rorisite (CaFCl) (P4/nmm), Se_Cl defect, 1-in-8 doping, with +1.2% equibiaxial strain parallel to (001) by PBEsol -> theoretical widest DOS gap near the Fermi level EF 3.787 eV, theoretical E_gap (HOMO-LUMO) 0.296 eV
(1 1 0)-oriented GaPtGe surface (F-43m), 10.5 Å thick by MACE-MPA-0 (machine-learned potential) -> surface energy 0.84 J m⁻²
Pb4Sr4S4TeSe3 (R3m) by WC (remark: doubtful: it includes the strain energy of another functional's geometry) -> alloy formation enthalpy from the R3m parent compounds SrPbSSe and SrPbSTe 9.429 meV atom⁻¹
w-InN, Nb_In defect, substituted fraction x = 1/18 by LDA (remark: doubtful: it includes the strain energy of another functional's geometry) -> ΔE_sub -1.41 eV
(11-20)-oriented NiPdIr2 surface (R-3m), 4.0 Å thick by r²SCAN -> ⟨dNN⟩ 2.520 Å, film thickness measured between the outermost atomic centers 2.817 Å, minimum distance between any two atoms 2.400 Å
Hg3MgSe4 (P-43m), I_Se defect, substituted fraction x = 1/16 by vdW-DF3-opt2 (remark: doubtful: it includes the strain energy of another functional's geometry) -> ΔE_sub -0.14 eV
La5Ca3 (P4/mmm) by r²SCAN -> unit-cell edge length a 3.796 Å, lattice parameter c 21.92 Å
MgHg2SeTe2 (Cm), (010) surface, 6.8 Å film by PBEsol -> surface energy 0.25 J m⁻²